{"compound": "Ag2BiO3", "space_group": "Pnn2", "method": "HSE06 + spin-orbit coupling", "undoped Seebeck coefficient (a, 900 K) [μV/K]": 315, "undoped Seebeck coefficient (b, 900 K) [μV/K]": 493, "undoped Seebeck coefficient (c, 900 K) [μV/K]": 433}
{"compound": "Cu2HgO4", "space_group": "I4_1/a", "method": "HSE06 + spin-orbit coupling", "undoped Seebeck coefficient (a, 900 K) [μV/K]": -758, "undoped Seebeck coefficient (c, 900 K) [μV/K]": -154}
{"compound": "YInSeS", "space_group": "P-6m2", "method": "r2SCAN + spin-orbit coupling", "remark": "The undoped crystal's own electrons and holes change the coefficient by 10 μV/K or more up to 10¹⁸ per cm³ at 900 K, and the second set's often at heavier doping and lower temperature too. Those values hang on the gap, and on giving electrons and holes the same relaxation time. r2SCAN usually makes a gap too narrow. HSE06 gives these bands a gap of 1.16 eV", "undoped Seebeck coefficient (600 K) [μV/K]": 439, "undoped Seebeck coefficient (900 K) [μV/K]": 312}
{"compound": "IrGa3", "space_group": "P4_2/mnm", "method": "r2SCAN + spin-orbit coupling", "remark": "The undoped crystal's own electrons and holes change the coefficient by 10 μV/K or more up to 10²⁰ per cm³ at 300 K, up to 10²⁰ at 600 K and up to 10²¹ at 900 K, and the second set's often at heavier doping and lower temperature too. Those values, of which some even have their sign reversed, hang on the gap, and on giving electrons and holes the same relaxation time. HSE06 gives these bands no gap", "undoped Seebeck coefficient (a, 300 K) [μV/K]": -79, "undoped Seebeck coefficient (a, 600 K) [μV/K]": -89, "undoped Seebeck coefficient (a, 900 K) [μV/K]": -128, "undoped Seebeck coefficient (c, 300 K) [μV/K]": 140, "undoped Seebeck coefficient (c, 600 K) [μV/K]": 100, "undoped Seebeck coefficient (c, 900 K) [μV/K]": 44}
{"compound": "CuGaSeS", "space_group": "I2_12_12_1", "method": "HSE06 + spin-orbit coupling", "undoped Seebeck coefficient (a, 900 K) [μV/K]": -622, "undoped Seebeck coefficient (b, 900 K) [μV/K]": -613, "undoped Seebeck coefficient (c, 900 K) [μV/K]": -625}
{"compound": "Sb8Se9S3", "space_group": "P-1", "method": "HSE06", "undoped Seebeck coefficient (best conducting, 900 K) [μV/K]": -719, "undoped Seebeck coefficient (second, 900 K) [μV/K]": -84, "undoped Seebeck coefficient (third, 900 K) [μV/K]": -103}
{"compound": "LiSr2Ge3", "space_group": "Fmmm", "method": "r2SCAN + spin-orbit coupling", "remark": "The undoped crystal's own electrons and holes change the coefficient by 10 μV/K or more up to 10²⁰ per cm³ at 300 K, up to 10²¹ at 600 K and up to 10²¹ at 900 K, and the second set's often at heavier doping and lower temperature too. Those values, of which some even have their sign reversed, hang on the overlap, and on giving electrons and holes the same relaxation time. r2SCAN can close a real gap. HSE06 gives these bands no gap", "undoped Seebeck coefficient (c, 300 K) [μV/K]": -50, "undoped Seebeck coefficient (c, 600 K) [μV/K]": -99, "undoped Seebeck coefficient (c, 900 K) [μV/K]": -129}
{"compound": "DyIr3B2", "space_group": "P6/mmm", "method": "HSE06", "undoped Seebeck coefficient (300 K) [μV/K]": -6, "undoped Seebeck coefficient (600 K) [μV/K]": -12, "undoped Seebeck coefficient (900 K) [μV/K]": -17}
{"compound": "SbSiTe3", "space_group": "R-3", "method": "r2SCAN + spin-orbit coupling", "remark": "The undoped crystal's own electrons and holes change the coefficient by 10 μV/K or more up to 10¹⁸ per cm³ at 600 K and up to 10¹⁹ at 900 K, and the second set's often at heavier doping and lower temperature too. Those values hang on the gap, and on giving electrons and holes the same relaxation time. r2SCAN usually makes a gap too narrow. HSE06 gives these bands a gap of 0.66 eV", "undoped Seebeck coefficient (300 K) [μV/K]": -492, "undoped Seebeck coefficient (600 K) [μV/K]": -193, "undoped Seebeck coefficient (900 K) [μV/K]": -73}
{"compound": "K3AuO", "space_group": "Pm-3m", "method": "HSE06 + spin-orbit coupling", "undoped Seebeck coefficient (900 K) [μV/K]": -540}
{"compound": "AuSiP", "space_group": "R3m", "method": "HSE06 + spin-orbit coupling", "undoped Seebeck coefficient (a, 900 K) [μV/K]": -465, "undoped Seebeck coefficient (c, 900 K) [μV/K]": -246}
{"compound": "Ag2HgSnSe2S2", "space_group": "Fmm2", "method": "r2SCAN + spin-orbit coupling", "remark": "The undoped crystal's own electrons and holes change the coefficient by 10 μV/K or more up to 10¹⁹ per cm³ at 300 K, up to 10²⁰ at 600 K and up to 10²⁰ at 900 K, and the second set's often at heavier doping and lower temperature too. Those values, of which some even have their sign reversed, hang on the gap, and on giving electrons and holes the same relaxation time. r2SCAN usually makes a gap too narrow. HSE06 gives these bands a gap of 0.59 eV", "undoped Seebeck coefficient (300 K) [μV/K]": -76, "undoped Seebeck coefficient (600 K) [μV/K]": -59, "undoped Seebeck coefficient (900 K) [μV/K]": -51}